Simulation summary

Task: estimate the dielectric-dependent range-separated hybrid r²SCAN result for Nb on Mo's site beside Cl on S's site in free-standing monolayer 2H-MoS<sub>2</sub> (remark: a charge is only barely stable; such values missed their lab check).
Answer: (+/0) defect level above the top of the valence band 0.10 eV, (+/0) defect level below the bottom of the conduction band 2.65 eV and vacuum-aligned ε(+1/0) -6.56 eV

Q: What does DD-r²SCAN give for the (O<sub>i</sub>–W<sub>In</sub>) defect complex in monoclinic indium gallium zinc oxide [P2/m] (cation-ordered structure, In site coordinated by 6 O, average distance 2.19 Å, total magnetic moment 0 μB for q = +1 and 1 μB for q = 0, metastable configuration for q = +1)?
A: The (+/0) defect level above the top of the valence band is 3.19 eV and the (+/0) defect level below the bottom of the conduction band is 0.89 eV.